Task: estimate the PBE0@PBE result for CaLaAlO4 [I4mm].
Answer: calculated smallest direct gap 6.081 eV

Task: estimate the r2SCAN result for ScInGa2Al2N6 [Cm] (-0.5% (100) biaxial strain).
Answer: calculated smallest direct gap 2.578 eV

Task: estimate the HSE06@PBE result for MgCd2S3 [P63mc] (-2% biaxial strain in the (10-10) plane).
Answer: calculated smallest direct gap 2.562 eV

Q: What does HSE06@PBE give for a two-dimensional crystal of BiSbSeTe2 (uniaxial ΔL/L0 = +3.2% along the in-plane direction orthogonal to a shortest lattice vector)?
A: The calculated smallest direct gap is 1.266 eV.